Compound	Case	Functional	Remark	¹⁷O quadrupole coupling constant (C_Q) [MHz]	EFG tensor asymmetry
InGaZnO4 with an amorphous structure	O atom (bonded to 2 In and 1 Ga; to 3 In and 1 Ga without the defect; 2.89 Å from the defect) at an O vacancy holding one H (charge -1; as H on metal; the missing O was bonded to 1 In, 2 Ga and 1 Zn; nearest metals Ga at 2.0 Å, Zn at 2.0 Å, Ga at 2.2 Å, In at 2.4 Å and Zn at 3.3 Å)	r2SCAN	such values missed their lab check; a learned potential made the glass; it may ionize in a larger cell; metals trap two of the electrons, and in HSE06 such forms are almost never as stable as charge +1	-4.91	0.71